DFT results

| Crystal | System | Theory | Remark | Stable charge across the gap of Si0.5Ge0.5 [e] |
|---|---|---|---|---|
| Ge on Si's site near the interface of SiO2 on Si0.5Ge0.5(001) strained to Si | 5.8 Å from interface 1 in a-SiO2, coordinated by 4 O | DFT (r2SCAN) | one site in one model; shallow levels aren't counted | 0.00 |